Calculated properties

GaSb2P2As (P3m1), on the lattice of GaAl2P2As by PBE => D(E) averaged from about 0.2 eV below to about 0.2 eV above E_F 0.340 states/eV per atom
ZrTa₄C₅ (#12), +1.2% biaxial strain in the (001) plane by LDA => D(E) averaged from about 0.2 eV below to about 0.2 eV above E_F 0.296 states/eV per atom